Computed values

We ran DFT-r2SCAN on the (312) surface of Ti-Mo compound TiMo<sub>7</sub> (space group P4/mmm, #123) and found that its specific surface energy is 3.1 J/m^2.

We ran r²SCAN+rVV10 with HSE06 band edges on Fm-3m RbH(100) on P63/mmc MoTe2(0001) and found that its valence band step from MoTe<sub>2</sub> to RbH is 0.261 eV and its conduction band step from MoTe<sub>2</sub> to RbH is 2.95 eV.